AgBrSrTe (P4/nmm, tetragonal) by hybrid DFT (HSE06) -> volume 28.8 A^3/atom
Ag₂S₆Sc₂Sn (C2/m, monoclinic), (010) slab, 16.7 Å thick by HSEsol -> calculated E_g 1.51 eV